DFT results

formula	space group	case	theory	remark	result
Ni3AgCu2Sn2	Cmmm	-	PBE	-	unit-cell parameter a 7.944 Å; unit-cell edge length b 14.66 Å; lattice constant c 3.978 Å
Ga2AlSb3	P3m1	(11-20) surface, 8.6 Å film	HSE06@PBE	-	ionisation energy 4.93 eV
ordered GaSe0.5S0.5	R3m, No. 160	-	PBEsol+D3(BJ)	doubtful: it includes the strain energy of another functional's geometry	formation enthalpy -0.60 eV per atom
MnFeNi	Pmmm, No. 47	-	MACE-MPA-0 (machine-learned potential)	-	wavenumber of the lowest-lying optical phonon at the Brillouin zone centre (negative if imaginary) 92.86 cm^-1
BiSbSeTe2	P21/m	sheet, 1 layer	r2SCAN+D3(BJ)	-	calculated direct gap Eg,dir 1.270 eV
cadmium telluride	-	thin (110)-oriented layer, about 9 Å thick, with Se for the outermost Te	HSE06@PBE	-	ionisation energy 5.92 eV
ordered Sn0.5Ge0.5S0.5Se0.5(11-20) slab	R3m, No. 160	4.0 Å film	HSE06@PBE	-	calculated band gap Eg 1.66 eV
Rh	-	(111) film, about 11 Å thick	SCAN	-	E_vac − EF 5.16 eV
Ti2TaNbSi8	Pm	-	WC	-	DOS within ~0.4 eV of EF 0.411 states/eV per atom
CaAu5	F-43m, No. 216	neutral O interstitial, 24-atom cell, Ca-rich	PBE	doubtful: it includes the strain energy of another functional's geometry	defect formation enthalpy ΔHf 0.06 eV
Ru3Rh(010) slab	Pmmn, No. 59	8.6 Å film	PBE	-	mean nearest-neighbor separation 2.605 Å; film thickness t from the outermost nuclear positions 6.453 Å; shortest interatomic distance 2.593 Å
ordered Mg0.5Cd0.5SnO3	R3, No. 146	neutral vacancy on the Mg sublattice, 40-atom cell	PBEsol	-	total spin moment ms of the cell 2 μB; highest spin moment of any atom 0.137 μB
CoIrCl6	C2, No. 5	two-dimensional structure, 1 layer	HSE06	-	calculated band gap Eg 2.59 eV
Ruddlesden-Popper barium orthoplumbate(001) slab	I4/mmm, No. 139	19.9 Å film	PBE+D3	doubtful: it includes the strain energy of another functional's geometry	specific surface energy 0.70 J/m²
Al2PAs	P3m1	(11-20) surface, 15.7 Å film	PBE	-	ionisation energy 5.39 eV
Mo3GeSi5	Fmm2, No. 42	Al atom occupying a Si lattice site (next to 3 Ge, 5 Mo and 2 Si), 1 in 15	r2SCAN	-	unit-cell parameter a 4.556 Å; unit-cell edge length b 13.67 Å; lattice constant c 7.926 Å; average distance from the dopant site to its 10 nearest neighbors 2.656 Å; change in cell volume per atom 0.565 %
Mg2ZnS3	I-4m2, No. 119	-	PBEsol	-	volume per atom 21.4 A^3/atom
MgLuIn3Ga3	P-4m2, No. 115	neutral vacancy on the Mg sublattice, 32-atom cell, from the pure elements	PBEsol	doubtful	defect formation enthalpy ΔHf 0.51 eV
RuCoPtNi	P4mm, No. 99	-	PBEsol	-	formation enthalpy 0.03 eV per atom
Al2AsSb	Pmn21	-	PW91	-	formation enthalpy -0.35 eV per atom
Sn5ZnO6	Pm, No. 6	two-dimensional structure, 1 layer	PBE+D3(BJ)	-	effective mass of electrons 1.35 m_0
hafnium germanate(100) slab	I-4m2, No. 119	7.7 Å film	LDA	-	electron affinity 4.52 eV
ordered Sn0.25Si0.75	P3m1, No. 156	Sb atom occupying a Sn lattice site, 1 in 9	LDA	doubtful	total spin moment ms of the cell 0.000 μB; highest spin moment of any atom 0.000 μB
VRuN(100) slab	I-4m2, No. 119	8.1 Å film	r2SCAN	-	E_vac − EF 4.18 eV